Calculated properties

## CdMoTeO6 (space group P-421m), Cd on Te's site
hybrid DFT (HSE06) results
charge-state transition level (2+/+) referenced to the VBM: 0.49 eV
charge-state transition level (2+/+) under the CBM: 3.83 eV
charge-state transition level (+/0) referenced to the VBM: 1.61 eV
charge-state transition level (+/0) under the CBM: 2.71 eV
charge-state transition level (0/2-) referenced to the VBM: 1.83 eV
charge-state transition level (0/2-) under the CBM: 2.49 eV

## defect chalcopyrite Al₂HgSe₄, missing selenium atom (V_Se), in the growth that favours it most
r²SCAN with HSE06 band edges results
formation energy at the VBM for charge state +2: -0.41 eV
formation energy at the VBM for charge state 0: 1.69 eV
formation energy at the VBM for charge state -1: 3.85 eV
formation energy at the VBM for charge state -2: 6.77 eV